| Crystal | Space group | System | Theory | Result |
|---|---|---|---|---|
| C₂₂H₁₈N₄O₆S₂ | P2₁/c, #14 | +1% uniaxial strain along [100] | rVV10 | calculated direct band gap 1.377 eV |
| Ba₂Cu₂Cd₂Te₅ | P1, #1 | at 1.5 GPa | r2SCAN+rVV10+SOC | calculated energy gap 0.9 eV |
| Ca₄SnGeSe₆ | C2/m, #12 | - | SevenNet-l3i5 (machine-learned potential) | bulk modulus 45 GPa |
| HgTlN₃O₆ | R3, #146 | - | SevenNet-l3i5 (machine-learned potential) | single-crystal elastic constant C44 7.91 GPa; isotropic Poisson ratio (VRH) 0.375; isotropic aggregate V_P 1.977 km/s; transverse elastic wave velocity in the polycrystal 0.884 km/s; Debye temperature derived from elastic moduli 117.3 K |
| MnIr₃O₈ | R-3m, #166 | +2% uniaxial strain along [11-20] | rev-vdW-DF2 | unit cell dimension a 6.175 angstrom; cell parameter along the c axis 12.65 angstrom; mass density 8.949 g/cc; mean distance to the closest neighbouring atom 1.982 angstrom; minimum distance from Ir to its nearest neighbors 2.003 angstrom; d_max from Ir to its first coordination shell 2.036 angstrom |
| In₂CoAu₃Sn₃ | P3m1, #156 | on the lattice of In2AgAu3Sn3 | hybrid DFT (HSE06) | calculated energy gap 0.0 eV |
| Sn₂Ge₃SSe₄ | R3m, #160 | +2.4% biaxial strain in the (10-10) plane, other dimensions held | hybrid DFT (HSE06) | mean distance to the closest neighbouring atom 2.686 angstrom; minimum distance from Se to its nearest neighbors 2.648 angstrom; d_max from Se to its first coordination shell 3.184 angstrom |
| PuNTe | P4/nmm, #129 | - | DFT (LDA) | magnetic moment per atom 1.1 μB per atom |
| tetragonal ZnV₂O₄ | - | +3% biaxial strain in the (100) plane | MACE-MPA-0 (machine-learned potential) | strain-induced change in total energy 14.42 meV/atom; mean biaxial stress (tension positive) 6.748 GPa |
| TaWMoN₃ | R3, #146 | +0.75% uniaxial strain along [0001] | OFR2 | DOS near E_F (about ±0.4 eV) 0.432 states/eV per atom |
| Sr₂FePtO₆ | R-3, #148 | - | SevenNet-0 (machine-learned potential) | Hill shear modulus 50.17 GPa; E_Hill 135.2 GPa; single-crystal elastic constant C11 222.9 GPa; single-crystal elastic constant C12 137.1 GPa; single-crystal elastic constant C13 100.7 GPa; single-crystal elastic constant C33 215.2 GPa |
| Zr₆RuGa₂ | P-62m, #189 | - | HSEsol | calculated energy gap 0.0 eV |